Simulation summary

## CaSe2Y (R-3m, #166)
r²SCAN results
average volume per atom: 24.8 Å3/atom

## Li3MgPt4Zn4 (Cm, #8)
HSE results
average volume per atom: 14.1 Å3/atom